Computed values

Formula, Space group, Method, Remark, Average bond length from O to its 2 closest atoms [Å]
LaORh2Si2, "I4/mmm, No. 139", DFT-r2SCAN, doubtful, 1.746